Task: estimate the r2SCAN result for an O atom (bonded to 1 In, 1 Ga and 1 Zn; 2.82 Å from the defect) at an O vacancy (charge 0; the missing O was bonded to 2 In and 1 Zn; nearest metals In at 1.8 Å, In at 1.8 Å, Zn at 2.9 Å, Zn at 3.4 Å and Ga at 3.6 Å) in amorphous InGaZnO$_4$ (remark: not checked against measurements; a learned potential made the glass; with the core hole its sign may differ).
Answer: initial-state O 1s binding energy relative to the average for oxygen in the defect-free film -0.51 eV and O 1s binding energy shift in the initial-state approximation, relative to the same atom without the defect 0.02 eV